{"formula": "CoIr3", "sg": "P4/mmm", "xc": "r2SCAN", "net magnetization [μ_B/atom]": 0.0}
{"formula": "Fe3Se", "sg": "Cmcm", "xc": "PBEsol", "net magnetization [μ_B/atom]": 1.5}